Calculated properties

HSE06 gives monoclinic Ga4Se7Sn (space group Pc, #7) an optical dielectric constant of 6.55, a RI of 2.56, a Δn of 0.111, a sub-gap reflectivity R of 0.192 and an αe of 49.1 Å³ per formula unit.

r²SCAN gives orthorhombic BaCa2N4W (space group Pmn21, #31) an optical dielectric constant of 4.83, an ionic dielectric constant of 6.08, a RI of 2.20, a Δn of 0.045, a sub-gap reflectivity R of 0.140 and an αe of 19.7 Å³ per formula unit.

r²SCAN+U and HSE06 predicts that Ni2ZrSnO6 (space group R3) has an optical dielectric constant of 4.33, an ionic dielectric constant of 9.37, a RI of 2.08, a Δn of 0.027, a sub-gap reflectivity R of 0.123 and an αe of 14.1 Å³ per formula unit.

r²SCAN predicts that HfS2 (space group P21/m) has an optical dielectric constant of 8.71, an ionic dielectric constant of 7.41, a RI of 2.95, a Δn of 0.287, a sub-gap reflectivity R of 0.244 and an αe of 10.4 Å³ per formula unit. In experiments on HfS2 (CdI2 type, P-3m1), the electronic permittivity is 6.2 (in the basal plane, 298 K, infrared reflectance). In experiments on HfS2 (P-3m1), the refractive index is 2.49.

r²SCAN predicts that tetragonal BST 50/50 (BaSrTi2O6) (space group P4/mmm, #123) (remark: has imaginary modes) has an optical dielectric constant of 5.84, a RI of 2.42, a Δn of 0.002, a sub-gap reflectivity R of 0.172, an αe of 18.2 Å³ per formula unit and a highest infrared-active longitudinal optical mode frequency of 778 cm-1. Experiment gives Ba0.5Sr0.5TiO3 (alloy, Pm-3m) an electronic permittivity of 5.43 (298 K, square of refractive index, film deposited at 25% OMR, refractive index squared). Experiment gives Ba0.5Sr0.5TiO3 (alloy, cubic perovskite, Pm-3m) a refractive index of 2.19 (at 850 nm, 298 K, average over 800-900 nm, polycrystalline PLD film on quartz, transmittance).

HSE06 predicts that rhombohedral Ag3Bi3S8Sn (space group R-3m, #166) has an optical dielectric constant of 11.3, a RI of 3.36, a Δn of 0.587, a sub-gap reflectivity R of 0.293 and an αe of 64.5 Å³ per formula unit.

r²SCAN+U and HSE06 gives ScMoF6 (space group Fm-3m) (remark: has imaginary modes) an optical dielectric constant of 2.18, a RI of 1.48, a Δn of 0.000, a sub-gap reflectivity R of 0.037, an αe of 9.08 Å³ per formula unit and a highest infrared-active longitudinal optical mode frequency of 670 cm-1.

HSE06 predicts that triclinic GaSe2 (space group P-1, #2) has an optical dielectric constant of 6.39, a RI of 2.53, a Δn of 0.386, a sub-gap reflectivity R of 0.188 and an αe of 11.8 Å³ per formula unit.